When trigonal PbZnSeTe [P3m1, no. 156] (with the lattice vectors of PbCdSeTe) is calculated with PBE, the lowest optical phonon at the zone centre (negative if imaginary) is 32.32 cm⁻¹.

When tetragonal SnZr2CGe2 [I-4m2, no. 119] is calculated with LDA (remark: doubtful: it includes the strain energy of another functional's geometry), the energy of formation is 0.03 eV per atom.